Calculated properties

| Formula | Space group | Functional | Result |
|---|---|---|---|
| CoO8PbSe2 | C2/m | r²SCAN+U | electron mass parallel to the b-axis 0.45 mₑ; conduction-band effective mass at 9° from the c axis 0.70 mₑ; effective mass of electrons at an angle of 9° to the normal of the (100) plane 1.0 mₑ |
| C12H12N2O2S2 | P-1 | r²SCAN+rVV10 | electron effective mass at 20° from the b axis 19 mₑ; me* (9° from [1−1−1]) 25 mₑ |
| Al2AuZr | Cmcm | DFT-r2SCAN | absolute value of the nuclear quadrupole coupling constant of aluminum 3.99 MHz; frequency of the uppermost Al NQR line 1.18 MHz |
| AgIn(HPO4)2 | P21/c | DFT-r2SCAN | bulk modulus K 72 GPa |
| BaGd2O5Pt | P4/mbm | DFT-r2SCAN | stiffness coefficient c11 212 GPa; stiffness coefficient c12 117 GPa; stiffness coefficient c13 91.1 GPa; stiffness coefficient c33 278 GPa; stiffness coefficient c44 55.2 GPa; stiffness coefficient c66 76.2 GPa |
| CuLaO6OsSr | P1 | r²SCAN+U | nearest-neighbour Os–O distance 1.94 Å; nearest-neighbour Cu–O distance 1.97 Å; nearest-neighbour La–O distance 2.40 Å; nearest-neighbour Sr–O distance 2.49 Å |
| B4O7Pb | Pmn21 | r²SCAN shifted to the HSE06 gap | photon energy at which the direct absorption coefficient reaches 1 μm⁻¹ 6.34 eV; calculated offset of the absorption onset above the band gap 0.71 eV; photon energy at which the direct absorption coefficient reaches 10 μm⁻¹ 6.80 eV; α_dir(589 nm) 0.00 per μm; ideal solar cell efficiency for a 0.5 μm thick absorber with direct absorption only 0.0 % |
| CuHfInIr | F-43m | DFT-r2SCAN | N(EF) 0.54 per eV per atom |